Calculated properties

crystal & case & method & remark & result \\
\hline
hydroxylated monoclinic HfO2(001), with 7.6 bridging OH per nm², then modified (added HF: 0.9 per nm²) & recoil ejection of F from the surface, kick along the outward normal to the F atom, which has 1 F-Hf bond to the surface and lies 0.08 Å below the highest atom, 1.06 nm² cell at 0 K, one trajectory after a recoil of 8.409 eV & r²SCAN molecular dynamics & the fragment may still share charge with the slab where its flight was stopped & restoring force on the fluorine atom at t = 5.95 fs 2.55 eV/Å; restoring force on the fluorine atom at t = 12.42 fs 2.25 eV/Å; restoring force on the fluorine atom at t = 18.31 fs 1.78 eV/Å; restoring force on the fluorine atom at t = 25.99 fs 1.35 eV/Å; restoring force on the fluorine atom at t = 34.31 fs 0.92 eV/Å; restoring force on the fluorine atom at t = 41.67 fs 0.73 eV/Å \\
amorphous SiO2 with 4.1 OH/nm² & band of the antisymmetric Si-O stretch of O bonded to two Si (one mode per cell) at the reacting site after the step O-H* + SiH3(NiPr2) → O-SiH3* + HNiPr2, 1.5 nm² cell & rev-vdW-DF2 & one small patch, and a learned potential made the glass; the product may have lower forms & bond length averaged over the stretching bonds 1.635 Å \\